Q: What does r²SCAN give for Ba(OH)Br [Pnma, no. 62]?
A: The electron density-of-states effective mass is 0.39 m_e, the effective density of states in the conduction band at room temperature is 6.2e+18 cm⁻³, the CB1–CB2 separation is 0.24 eV, the hole eff. mass is 2.4 m_e, the DOS effective mass m*_DOS (holes) is 2.3 m_e and the effective density of states in the valence band at room temperature is 8.5e+19 cm⁻³.

Q: What does r²SCAN give for Tutton salt K2Mg(SeO4)2·6H2O?
A: The E_f is -1.28 eV/atom.